According to DFT-r2SCAN, CuZrO3 (P2_1) has a total magnetic moment per atom of 0.00 μ_B/atom.

According to DFT-r2SCAN, La3GaO6 (Cmc2_1) has an E_form of -3.35 eV atom⁻¹.

According to DFT-r2SCAN, Sr3TaO5 (P4/mmm) has an E_form of -2.92 eV atom⁻¹.

According to DFT-PBEsol, CrNb6O4 (P4/mmm) (remark: the magnetic order is undecided) has a max. atomic moment of 1.84 μ_B, a magnetization of 0.15 T, a modulus of the electron spin polarization P(E_F) of 20 % and a lowest energy among non-FM spin configurations, referenced to FM of 0.0 meV per magnetic atom.

According to DFT-r2SCAN, MnNiAs (P63mc) has a total magnetic moment per atom of 1.37 μ_B/atom.

At the DFT-r2SCAN level, a (100)-oriented surface of Mn2O(PO4) (C2/c) shows a surface energy σ of 0.70 J m⁻².

According to r2SCAN+rVV10, Tl3GaSb4 (Pm) has an average volume per atom of 29.7 Å3/atom.

According to r2SCAN+rVV10, InBS3 (P2_1/c) has an E_form of -0.37 eV atom⁻¹.

According to DFT-r2SCAN, BaSO4 (I41/amd) has a mass density of 4.48 g/cm^3 and an energy of cohesion of 5.14 eV atom⁻¹. Measurements on BaSO4 (Pnma) find a cohesive energy of 2929 kJ/mol (298 K, enthalpy of atomisation at 298.15 K). Measurements on BaSO4 (orthorhombic, Pnma) find a density of 4.5 g/cm³ (298 K).

At the DFT-r2SCAN level, ScGa5As (P4/nmm) shows an average volume per atom of 19.0 Å3/atom.

According to r2SCAN+rVV10, InSi2Sb (P3) has an average volume per atom of 26.9 Å3/atom.

At the DFT-r2SCAN level, Ag3RhHfO5 (C2/m) (no spin) shows an average volume per atom of 14.2 Å3/atom.